First-principles data

formula & system & method & remark & base-10 logarithm of the per-site net rate in s⁻¹ at 150 °C, assuming no competing reactions & base-10 logarithm of the per-site net rate in s⁻¹ at 250 °C, assuming no competing reactions & base-10 logarithm of the per-site net rate in s⁻¹ at 350 °C, assuming no competing reactions \\
\hline
amorphous HfO2 surface bearing 6.7 OH groups per nm² & reaction [C8H17S]* + Hf(NMe2)4 → NMe2* + [C8H17S]Hf(NMe2)3 (Hf(NMe2)4 = tetrakis(dimethylamido)hafnium) at a full inhibitor layer of 1-octanethiol (bound by OctSH + OH* → C8H17S* + H2O; 4.2 per nm²), less one molecule per cell,, supercell area 1.19 nm², p_gas = 10 Pa & transition-state theory on optB88-vdW//r2SCAN+rVV10 & not checked against measurements; from a constrained structure, not a true saddle; one patch of a glass that a learned potential made; the products lie above the transition state; the separated products may be too high; with estimated vibrations & -5.9 & -6.0 & -6.3 \\